Calculated properties

Within ωB97X-D3(BJ), the transition state of the gas-phase ligand exchange MoH2(EtCp)2 + AlH3 → MoH3(EtCp) + AlH2(EtCp) (triplet path) is found to have an Al-C distance (forming bond) of 3.02 Å and a MBO of the forming Al–C bond of 0.18. the gas-phase protolysis Al(CH3CH(CH3)O)(CH3)(NH2) + NH3 → Al(CH3CH(CH3)O)(NH2)2 + CH4 was studied in ωB97X-D3(BJ), where its length of the first reactant's aluminum–carbon bond undergoing reaction equals 1.94 Å, its Mayer bond order in reactant 1 of the Al–C bond involved in the reaction equals 1.11, its Hirshfeld charge q_Al in reactant 1 equals 0.60 e, its reacting H-N bond distance in reactant 2 equals 1.01 Å and its MBO(H–N) for the reacting bond in the second reactant equals 1.00. an intermediate of the gas-phase ligand exchange AlH(CH3CH(CH3)O)(CH3) + AlH3 → AlH2(CH3CH(CH3)O) + AlH2(CH3) (singlet, with both the old and the new bonds) was studied in ωB97X-D3(BJ), where its Al–C distance (bond formed in the reaction) equals 2.11 Å and its Mayer bond order of the Al–C bond formed in the reaction equals 0.63.